Formula & Space group & System & Method & Result \\
\hline
Al$_{4}$CdSSb$_{4}$ & R3m & - & HSE & theoretical minimum vertical gap between the valence and conduction bands 1.35 eV \\
In$_{5}$Pt & I4/mcm & spin polarization neglected & r2SCAN+rVV10 & heat of formation -0.27 eV per atom \\